Formula, Space group, Case, Functional, Long-time d-shell moment in the paramagnet (maximum over sites) [Bohr magnetons], Instantaneous d-shell moment (maximum over sites) [Bohr magnetons], QP mass enhancement
CrNi₂Rh, "F222, orthorhombic", +1.2% biaxial strain in the (001) plane, PBEsol+DMFT, 1.846, 2.754, 2.578